DFT results

We ran PBEsol on GaPd2Zr (P63/mmc) and found that its density of states within about 0.2 eV of the Fermi level is 0.602 states/eV per atom, its shear modulus (Hill average) is 53.74 GPa, its Young's modulus (Hill average) is 145.4 GPa, its elastic constant C11 is 248.2 GPa, its elastic constant C12 is 140.7 GPa and its elastic constant C13 is 108.5 GPa. When MgLiCsS2 (C2/m) is calculated with HISS, the calculated smallest direct gap is 4.777 eV.